{"formula": "Na3Tm2ScSe6", "sg": "C2/m, #12", "xc": "r²SCAN", "hole mass (along b) [m_e]": 0.48, "hole mass (along a) [m_e]": 0.48, "hole mass (normal to the ab plane) [m_e]": 4.0}